Calculated properties

* Be<sub>5</sub>Cu (F-43m, no. 216), on the lattice of Be5Pd: OFR2 DOS within ~0.2 eV of E<sub>F</sub> 0.163 states/eV per atom
* ordered Hg<sub>0.6</sub>Zn<sub>0.4</sub>Te (R3m, no. 160): Stillinger-Weber (force field) Voigt–Reuss–Hill shear modulus 16.75 GPa, Young's modulus E in the Hill approximation 44.94 GPa, elastic modulus C<sub>11</sub> 75.63 GPa, elastic modulus C<sub>12</sub> 37.32 GPa, elastic modulus C<sub>13</sub> 32.56 GPa, elastic modulus C<sub>33</sub> 69.57 GPa